First-principles data

Formula & System & Method & Remark & Result \\
\hline
dissociation of adsorbed CH3CH2I into adsorbed C2H5 and I on I-precovered Rh(111) (5.0 I atoms per nm²) & 1.01 nm² cell & RPBE//rev-vdW-DF2 & the reactant is unbound in this method, so this means little & activation barrier from the adsorbed reactant 1.05 eV \\
reaction Ir(hfac)(CO)2* → Ir(hfac)(CO)* + CO* on Ir(211) precovered with 7.7 NH per nm² & 1.82 nm² cell, hfac: hexafluoroacetylacetonate & optB88-vdW//rev-vdW-DF2 & the same calculation in rev-vdW-DF2 missed its lab check on clean surfaces' barriers; an adsorbed state may be short-lived; it may split as it lands & activation barrier from the adsorbed reactant 0.04 eV \\
the reaction Ru(C6H6)(chd)* → Ru(cyclo[CCHCHCHCHCH])(chd)* + H* on Ru(0001) precovered with 7.5 CO per nm² & 1.59 nm² cell, chd: 1,3-cyclohexadiene & rev-vdW-DF2 & this method missed its lab check on clean surfaces' barriers & activation barrier from the adsorbed reactant 1.06 eV \\
reaction Al(N(CH3)2)3* → Al(N(CH3)2)2* + N(CH3)2* on Al/Ni-terminated NiAl(110) precovered with 2.4 dmap per nm² & 1.64 nm² cell, dmap: 1-dimethylamino-2-propoxide & optB88-vdW//rev-vdW-DF2 & the same calculation in rev-vdW-DF2 missed its lab check on clean surfaces' barriers; the surface itself rearranges; the layer rearranges into a higher form than its reference, and a lower one may exist; the layer has a lower arrangement that the search missed & activation barrier from the adsorbed reactant 0.83 eV \\
the reaction Mo((CH3)3CN)2(N(CH3)2)2* → Mo((CH3)3CN)(N(CH3)2)2* + (CH3)3CN* on Mo(110) precovered with 4.6 CO per nm² & 1.75 nm² cell & optB88-vdW//rev-vdW-DF2 & the same calculation in rev-vdW-DF2 missed its lab check on clean surfaces' barriers & activation barrier from the adsorbed reactant 0.69 eV; energy of the transition state less that on the clean surface, both relative to the gas -0.08 eV \\